compound & space group & system & theory & remark & result \\
\hline
Ti$_5$VC$_3$N$_3$ & Pm & neutral N vacancy defect (Va$_\text{N}$) (next to 5 Ti and 1 V), 24-atom cell, from the pure elements & OFR2 & doubtful: it includes the strain energy of another functional's geometry & defect formation energy 2.7 eV \\
LuGe$_2$TaO$_8$ & I$\bar{4}$ & - & DFT-LDA & - & calculated largest eigenvalue gap in the neighborhood of the Fermi level 3.373 eV; calculated highest occupied to lowest unoccupied eigenvalue gap 3.373 eV \\
Sc5NiAg4 & - & (110) film, about 9 Å thick (on the ordered crystal's own axes) & HSE06 hybrid DFT & doubtful: this k-mesh is coarse for a metal & work function 3.5 eV \\
MgHf2Ni2 & P4/mbm & (100) surface, 3.6 Å film & HSE06 hybrid DFT & - & calculated band-gap energy 0.0 eV \\